DFT-r2SCAN gives Sc₂IrPt (P4/mmm, No. 123) an average volume per atom of 17.1 A^3/atom.

DFT-r2SCAN gives a neutral Al vacancy in InGaAlN3 (P3m1) (24-atom cell) an average outward relaxation of the first-neighbor shell around the defect of 0.294 Å and a largest displacement of a host atom of 0.296 Å.